Formula; Space group; Method; E_form [eV atom⁻¹]
KTlPdBr4; Pmmm; r²SCAN+rVV10; -1.02
CoIr2Ga4; R-3m; r²SCAN; -0.39
Sr2HfNbO6; P4/mmm; r²SCAN; -3.33
Na3Np3GeS8; R-3m; r²SCAN; -1.59
SrGdCuTe2Se; Cmcm; r²SCAN+rVV10; -1.53
Pd8AgBi2; C2/m; r²SCAN; -0.16
Sc2MgAu4Ga; R-3m; r²SCAN; -0.71
La3RhO7; Cmcm; r²SCAN; -2.82